Computed values

Crystal	Space group	Case	Theory	Remark	Result
I2 O1 Ta1	-	neutral v_I (site 1 of 2) in a sheet, 32-atom supercell	HSE06	doubtful	work function Φ 3.6 eV
Ag2 Na1 P1 S4	I-42m	As_P, 1 out of 4	r²SCAN	-	ΔE_sub 1.0 eV
Al3 Cu2 Ir1	P4/mmm	neutral N_i, 24-atom supercell	r²SCAN	-	greatest distance moved by any host atom 0.397 Å
Mg2Ga10B3N3P12	Cm	far pair	r²SCAN	-	a-axis lattice constant 6.171 Å; b lattice parameter 10.75 Å; unit-cell parameter c 15.35 Å; shortest Mg–Mg distance 6.003 Å
MnPd4Al5	P4/mmm	(101) surface, 11.8 Å film	r²SCAN	doubtful	work function Φ 4.4 eV
Mg2Ir3Zn3	Amm2	(010) surface, 5.9 Å film	SCAN+rVV10	-	DOS within ~0.2 eV of EF 0.810 states/eV per atom
tetragonal YC2	I4/mmm	Na_Y, 1 out of 8	r²SCAN	-	ΔE_sub 2.7 eV
Ag2 Ti1	P6/mmm	(10-11) facet, 8.9 Å thick film	rev-vdW-DF2	doubtful: it includes the strain energy of another functional's geometry	surface formation energy 1.4 J m⁻²